DFT results

With rev-vdW-DF2, we obtain for the reaction HCl* → Cl* + H* on Si-terminated IrSi(011) (axes b < a < c) precovered with 10.2 P per nm² (lateral cell area: 1.57 nm²) (remark: the surface itself rearranges) a breaking Cl-H bond distance at the TS of 1.57 angstrom, an absolute value of the transition-state imaginary frequency, frozen slab of 699 1/cm, a net adsorbate charge at the transition state from Bader analysis of -0.27 e and a zero-point vibrational energy correction to the forward reaction barrier of -0.09 eV.